With r2SCAN+rVV10, we obtain for orthorhombic Sc4GaTe in Pnma a mass density of 4.74 g/cm^3, a formation energy with respect to competing phases of 15 meV per atom, a cohesive energy per atom of 4.48 eV/atom and an electronic density of states at the Fermi level N(EF) of 0.61 per eV per atom.

With r2SCAN, we obtain for Zr3WN6 in Cmc21 a mass density of 7.19 g/cm^3, a formation energy with respect to competing phases of -11 meV per atom and a cohesive energy per atom of 6.79 eV/atom.